Computed values

We ran CHGNet 0.3.0 (machine-learned potential) on Mn3Co2O5 (R-3m) and found that its elastic stiffness c44 is 29.50 GPa, its Poisson's ratio (Voigt–Reuss–Hill average) is 0.378, its longitudinal sound velocity vl (polycrystalline) is 5.339 km s⁻¹, its isotropic aggregate VS is 2.362 km s⁻¹ and its elastic-constant Debye temperature TD is 360.0 K.

We ran RPBE on CsLiMoSe4 (F-43m) (remark: without LO-TO splitting) and found that its highest Γ-point phonon frequency is 341 cm-1.

When In2AlP2Sb (Imm2) is calculated with AM05, the cell volume per atom is 27 Å³/atom.

We ran r2SCAN on elemental silver (Ag) and found that its B0 is 105 GPa. In the lab, it shows a bulk modulus of 103.6 GPa (single crystal, from (C11+2C12)/3, ultrasonic).

We ran r2SCAN on V7HgO12 (C2/m) and found that its magnetization M is 0.0 μB/atom.

When Y3NbO7 (Cmmm) (at 20 GPa) is calculated with PBE, the harmonic average of the effective mass of holes over crystal directions is 1.479 m0.

We ran PET-OMat-S (machine-learned potential) on Cd2NbC2 (Imm2) (remark: without LO-TO splitting) and found that its highest Γ-point phonon frequency is 659 cm-1.

We ran PET-OMAD-S (machine-learned potential) on ordered Y5Ge1.5Si1.5 (P-62m) (uniaxial strain ε = -1.5% along [0001]) and found that its strain energy is 1.626 meV/atom and its stress along the uniaxial loading direction (positive for tension) is -1.440 GPa.